compound	space group	case	functional	remark	result
4H-SiC	P63mc	Cl on C's site next to N on C's site, in its lowest form at each charge	DFT-HSE06	not checked against measurements	thermodynamic transition level ε(+1/0) relative to the valence band maximum at a hydrostatic volumetric strain of -1.5% 2.572 eV; thermodynamic transition level ε(+1/0) relative to the valence band maximum at a hydrostatic volumetric strain of +1.5% 2.530 eV; thermodynamic transition level ε(+1/0) relative to the valence band maximum under -2% biaxial strain in the (001) plane 2.530 eV; thermodynamic transition level ε(+1/0) relative to the valence band maximum under +2% biaxial strain in the (001) plane 2.371 eV; (+1/0) charge transition level above the VBM at -1% strain under uniaxial stress along [100], most favorable defect orientation 2.505 eV; (+1/0) charge transition level above the VBM at +1% strain under uniaxial stress along [100], most favorable defect orientation 2.514 eV
cubic Sc2O3	-	N_O–Al_Sc center, in its lowest form at each charge	DFT-HSE06	the supercell may bias an open shell's anisotropy; its two charges lie on unlike sites or axes; not checked against measurements	thermodynamic transition level ε(+2/0) relative to the valence band maximum at a hydrostatic volumetric strain of -1.5% 2.073 eV; thermodynamic transition level ε(+2/0) relative to the valence band maximum at a hydrostatic volumetric strain of +1.5% 2.168 eV; defect level (+2/0) above Ev with -2% biaxial strain in the (001) plane, in the energetically preferred orientation 2.074 eV; defect level (+2/0) above Ev with +2% biaxial strain in the (001) plane, in the energetically preferred orientation 2.147 eV; (+2/0) charge transition level above the VBM at -1% strain under uniaxial stress along [110], most favorable defect orientation 2.127 eV; (+2/0) charge transition level above the VBM at +1% strain under uniaxial stress along [110], most favorable defect orientation 2.140 eV
beta-Ga2O3	C2/m	Ge_Ga–Ca_Ga center, in its lowest form at each charge	DFT-HSE06	the supercell may bias an open shell's anisotropy; not checked against measurements	thermodynamic transition level ε(+1/0) relative to the valence band maximum at a hydrostatic volumetric strain of -1.5% 0.495 eV; thermodynamic transition level ε(+1/0) relative to the valence band maximum at a hydrostatic volumetric strain of +1.5% 0.524 eV; thermodynamic transition level ε(+1/0) relative to the valence band maximum under -2% biaxial strain in the (001) plane 0.508 eV; thermodynamic transition level ε(+1/0) relative to the valence band maximum under +2% biaxial strain in the (001) plane 0.423 eV; (+1/0) charge transition level above the VBM at -1% strain under uniaxial stress along [100] 0.505 eV; (+1/0) charge transition level above the VBM at +1% strain under uniaxial stress along [100] 0.505 eV
C	Fd-3m	Be on C's site next to O on C's site, in its lowest form at each charge	DFT-HSE06	-	thermodynamic transition level ε(0/-1) relative to the valence band maximum at a hydrostatic volumetric strain of -1.5% 2.387 eV; thermodynamic transition level ε(0/-1) relative to the valence band maximum at a hydrostatic volumetric strain of +1.5% 2.253 eV; defect level (0/-1) above Ev with -2% biaxial strain in the (001) plane, in the energetically preferred orientation 2.191 eV; defect level (0/-1) above Ev with +2% biaxial strain in the (001) plane, in the energetically preferred orientation 1.838 eV; (0/-1) charge transition level above the VBM at -1% strain under uniaxial stress along [110], most favorable defect orientation 2.251 eV; (0/-1) charge transition level above the VBM at +1% strain under uniaxial stress along [110], most favorable defect orientation 2.128 eV
3C-GaP	-	point defect Au_Ga, in its lowest form at each charge	DFT-HSE06	the spin is unsure; not checked against measurements	thermodynamic transition level ε(0/-1) relative to the valence band maximum at a hydrostatic volumetric strain of -1.5% 0.554 eV; thermodynamic transition level ε(0/-1) relative to the valence band maximum at a hydrostatic volumetric strain of +1.5% 0.558 eV; defect level (0/-1) above Ev with -2% biaxial strain in the (001) plane, in the energetically preferred orientation 0.527 eV; defect level (0/-1) above Ev with +2% biaxial strain in the (001) plane, in the energetically preferred orientation 0.357 eV; (0/-1) charge transition level above the VBM at -1% strain under uniaxial stress along [110], most favorable defect orientation 0.471 eV; (0/-1) charge transition level above the VBM at +1% strain under uniaxial stress along [110], most favorable defect orientation 0.543 eV
hexagonal GaN	-	P_N–As_N center, in its lowest form at each charge	DFT-HSE06	not checked against measurements	thermodynamic transition level ε(+1/0) relative to the valence band maximum at a hydrostatic volumetric strain of -1.5% 1.154 eV; thermodynamic transition level ε(+1/0) relative to the valence band maximum at a hydrostatic volumetric strain of +1.5% 1.111 eV; thermodynamic transition level ε(+1/0) relative to the valence band maximum under -2% biaxial strain in the (001) plane 1.250 eV; thermodynamic transition level ε(+1/0) relative to the valence band maximum under +2% biaxial strain in the (001) plane 0.902 eV; (+1/0) charge transition level above the VBM at -1% strain under uniaxial stress along [100], most favorable defect orientation 1.195 eV; (+1/0) charge transition level above the VBM at +1% strain under uniaxial stress along [100], most favorable defect orientation 1.118 eV
α-quartz SiO2	-	H_i–Ga_Si center, in its lowest form at each charge	DFT-HSE06	the supercell may bias an open shell's anisotropy; not checked against measurements	thermodynamic transition level ε(+1/0) relative to the valence band maximum at a hydrostatic volumetric strain of -1.5% 0.219 eV; thermodynamic transition level ε(+1/0) relative to the valence band maximum at a hydrostatic volumetric strain of +1.5% 0.201 eV; thermodynamic transition level ε(+1/0) relative to the valence band maximum under -2% biaxial strain in the (001) plane 0.248 eV; thermodynamic transition level ε(+1/0) relative to the valence band maximum under +2% biaxial strain in the (001) plane 0.188 eV; (+1/0) charge transition level above the VBM at -1% strain under uniaxial stress along [100], most favorable defect orientation 0.217 eV; (+1/0) charge transition level above the VBM at +1% strain under uniaxial stress along [100], most favorable defect orientation 0.190 eV
wurtzite AlN	P63mc	Mg_Al–Be_Al center, in its lowest form at each charge	DFT-HSE06	the pair may not be bound; its two charges lie on unlike sites or axes; not checked against measurements	thermodynamic transition level ε(-1/-2) relative to the valence band maximum at a hydrostatic volumetric strain of -1.5% 1.657 eV; thermodynamic transition level ε(-1/-2) relative to the valence band maximum at a hydrostatic volumetric strain of +1.5% 1.634 eV; thermodynamic transition level ε(-1/-2) relative to the valence band maximum under -2% biaxial strain in the (001) plane 1.802 eV; thermodynamic transition level ε(-1/-2) relative to the valence band maximum under +2% biaxial strain in the (001) plane 1.465 eV; (-1/-2) charge transition level above the VBM at -1% strain under uniaxial stress along [100], most favorable defect orientation 1.679 eV; (-1/-2) charge transition level above the VBM at +1% strain under uniaxial stress along [100], most favorable defect orientation 1.611 eV